Computed values

crystal & space group & case & functional & remark & isotropic ⁷³Ge hyperfine coupling a [MHz] & axial ⁷³Ge hyperfine coupling b (A∥ = a + 2b) [MHz] \\
\hline
alpha-Ge & - & substitutional S neighboring substitutional Al, at the measured lattice, charge 0, spin 1/2, about C3v symmetry, nucleus: Ge with 4 Ge at 2.45 to 2.46 Å, 2.45 Å from the atom with the most spin, mean of 6 alike & PBEsol on HSE06 geometries & the cell is far too small for this state; sensitive to the k-mesh; the isotropic part lacks core polarization & -6.74 & -0.30 \\
zinc-blende SiGe & F-43m & Mn on Si's site, an ordered alloy, charge +1, spin 1, about Td symmetry, nucleus: Ge with 4 Si at 2.40 to 2.41 Å, 6.07 Å from the atom with the most spin, mean of 12 alike & PBEsol on HSE06 geometries & may be spin-contaminated; the isotropic part lacks core polarization & -0.11 & 0.42 \\
rutile GeO2 & P42/mnm & N on O's site next to a vacancy of O, charge 0, spin 1/2, about C2v symmetry, nucleus: Ge with 1 N at 1.80 Å and 4 O at 1.82 to 1.93 Å, 3.65 Å from the atom with the most spin, mean of 2 alike & r2SCAN on HSE06 geometries & this charge is never the stable one; the isotropic part lacks core polarization & -71.2 & -3.88 \\